The recoil ejection of H from the surface of hydroxylated MgO(111), with 13.1 bridging OH per nm² (single trajectory, topmost H bonded to 1 surface O atom and given 5.644 eV of kinetic energy along the outward normal, 0.91 nm² supercell, T = 0 K) was studied in r2SCAN molecular dynamics, where its restoring force F acting on the recoiling H atom at 1.81 fs equals 5.85 eV/Å, its restoring force F acting on the recoiling H atom at 4.72 fs equals 1.97 eV/Å, its restoring force F acting on the recoiling H atom at 9.66 fs equals 0.54 eV/Å and its restoring force F acting on the recoiling H atom at 16.9 fs equals 0.18 eV/Å.